First-principles data

[r²SCAN] Mn substituting for Si at the coincidence interface of Si-terminated NiSi2(111) with Ti-terminated TiN(111), one solute atom per 0.88 nm², matched at 7:12 surface cells, rotated by 10.9°, TiN strained by -2.8% and -2.8% (remark: not checked against measurements; an idealized interface, with no sites tried inside the TiN; the conductor would break within itself first): free-surface segregation energy (substitutional, bulk NiSi₂ reference, solute on the NiSi₂ fracture face, negative = binding) = 0.61 eV